First-principles data

Re2MnAc3N8 [P-3m1, #164] / r2SCAN meta-GGA / Mn-projected spin moment magnitude from a calculation with spin-orbit coupling 3.84 μ_B / total spin magnetic moment with spin-orbit coupling 4.01 μB per formula unit
IrFeNa2O6 [Cm, #8] / r²SCAN+U / Fe-projected spin moment magnitude from a calculation with spin-orbit coupling 3.89 μ_B / Ir-projected spin moment magnitude from a calculation with spin-orbit coupling 0.52 μ_B